{"formula": "zeta-niobium pentoxide", "case": "V_Nb defect", "xc": "r²SCAN with HSE06 band edges", "FWHM at 300 K of the luminescence from electron capture by a centre of charge +2 [eV]": 0.72}
{"formula": "rutile titanium dioxide", "sg": "No. 136", "case": "Ru_Ti defect", "xc": "r²SCAN with HSE06 band edges", "300 K emission peak width (FWHM) for capture of a VBM hole by the 0 charge state [eV]": 0.61}